Simulation summary

compound	symmetry	case	theory	remark	result
4H-SiC (000-1) surface with the remaining sites H-covered	-	reaction SiH2Cl2(g) → SiH2Cl* + Cl* (dissociative adsorption) at two neighbouring top atoms (bare C and bare C), 0.98 nm² surface cell	r2SCAN+rVV10	-	Si-C internuclear distance across the new bond in the optimized product structure 1.87 Å; Cl-C internuclear distance across the new bond in the optimized product structure 1.83 Å
bare TiN(100)	-	reaction Ru(tmm)(CO)3 → Ru(tmm)(CO)2* + CO* (Ru(tmm)(CO)3 = tricarbonyl(trimethylenemethane)ruthenium) at a full inhibitor layer of methanethiol (bound by MeSH → CH3S* + ½ H2; 6.2 per nm²), 1.78 nm² cell	optB88-vdW//r2SCAN+rVV10	not checked against measurements	E(adsorbed products) − E(separated reactants) 0.88 eV
V_Si on Si-terminated I4/mmm Pt2Si(001)	-	unreconstructed surface, lowest-energy termination	r2SCAN meta-GGA	not checked against measurements; this ideal face wouldn't be stable in equilibrium	E_f^eff at 300 °C (relative to stoichiometric bulk) -0.33 eV
isolated neutral Ar–Ni atom pair	-	zero of energy at infinitely separated atoms, lowest electronic state obtained	scalar-relativistic r2SCAN	not checked against measurements	interatomic potential energy U(r) at r = 0.5 Å 967.7 eV; interatomic potential energy U(r) at r = 0.6 Å 527.9 eV; interatomic potential energy U(r) at r = 0.7 Å 287.6 eV; interatomic potential energy U(r) at r = 0.8 Å 165.0 eV; interatomic potential energy U(r) at r = 0.9 Å 99.82 eV; interatomic potential energy U(r) at r = 1 Å 62.77 eV
a 6-atom Ag cluster on bare TaC(100)	-	lowest flat-lying form	r2SCAN+rVV10	-	closest Ag···Ag contact within the cluster 2.76 Å; shortest interatomic distance to C in the surface 2.51 Å; overall charge state of the cluster from Bader charge analysis -0.54 e; total Hirshfeld spin moment of the cluster 0.0 μB; adhesion energy relative to the free cluster frozen in its supported geometry (positive = bound) 6.83 eV
Ru monomer at an A step (square microfacet) on Ru(0001), with Ge at every third edge site	-	-	transition-state theory on r2SCAN+rVV10 with PBEsol's prefactor	this method missed its lab check on barriers; the program warned about an electronic state; functionals disagree on its spin; the slab's magnetism may be an artefact; the added element's arrangement is assumed; the prefactor is assumed, and may be tenfold off	step-edge exchange rate per path for adatom descent at 25 °C 3e+06 s⁻¹; step-edge exchange rate per path for adatom descent at 100 °C 4.8e+07 s⁻¹; step-edge exchange rate per path for adatom descent at 250 °C 1.2e+09 s⁻¹; step-edge exchange rate per path for adatom descent at 400 °C 6.9e+09 s⁻¹
HfPtAl	P-62m	r2SCAN structure	r2SCAN + Boltzmann transport with a constant relaxation time	this method missed its lab check on Hall coefficients for a constant mean free path; so anisotropic that a polycrystal's value can lie far from the mean	ordinary RH at 295 K (H ∥ a, low-field limit, negative if electron-like) 6.13 ×10⁻¹⁰ m³/C; normal Hall coefficient at 295 K in a weak magnetic field parallel to c (negative for n-type conduction) 11.5 ×10⁻¹⁰ m³/C; low-field ordinary Hall constant at 295 K, averaged over field directions (positive if hole-like) 7.93 ×10⁻¹⁰ m³/C
Ti/γ-TiAl(110) (Al-terminated)	-	surface cell area 1.37 nm²	rev-vdW-DF2	-	WF at 0.7 per nm² 4.01 eV; adsorbate Bader charge, averaged over the adlayer, at 0.7 adsorbates/nm² 0.50 e; WF at 17.5 per nm² 3.51 eV; WF at 19.0 per nm² 3.67 eV; adsorbate Bader charge, averaged over the adlayer, at 19.0 adsorbates/nm² 0.16 e